Calculated properties

| crystal | case | method | remark | result |
|---|---|---|---|---|
| a regular Si-O bond near the interface of amorphous Y2O3 on amorphous SiO2 | 0.7 Å into the amorphous SiO2 from interface 1, total charge 0, reaction: among the atoms of Si-O + a free H atom, a step that breaks Y-O, Y-O and Si-O and forms Y-O, Y-O, Y-O and O-H | RPBE | one path at one site in one model; an end point may not be fully relaxed; may include a change elsewhere in the stack; not checked against measurements | E_initial (ref. neutral site + isolated H atom) 0.47 eV; E_fin relative to the isolated neutral site and a free H atom -0.15 eV |
| vacant O site near the interface of SiO2 on both polar faces of GaN | 1.1 Å into the amorphous SiO2 from interface 2, the N face, (000-1), of GaN against SiO2, total charge 0, reaction: Si-Si + a free H atom → Si• + H-Si, or a bridge of H | HISS | one path at one site in one model; not checked against measurements | E_initial (ref. neutral site + isolated H atom) 0.00 eV; transition-state energy relative to the neutral site plus a free H atom 0.96 eV; E_fin relative to the isolated neutral site and a free H atom -1.09 eV |
| V_O near the SiO2/Si(001) interface, model 3 | 5.7 Å into the amorphous SiO2 from interface 1, total charge 0, reaction: Si-Si + a free H atom → Si• + H-Si, or a bridge of H | LC-ωPBE | one path at one site in one model; not checked against measurements | E_initial (ref. neutral site + isolated H atom) 0.03 eV; transition-state energy relative to the neutral site plus a free H atom 0.08 eV; E_fin relative to the isolated neutral site and a free H atom -2.17 eV |